According to PET-OMat-S (machine-learned potential), orthorhombic VNbO₄ (Pbcn) has an atomic volume of 11.3 Å3/atom.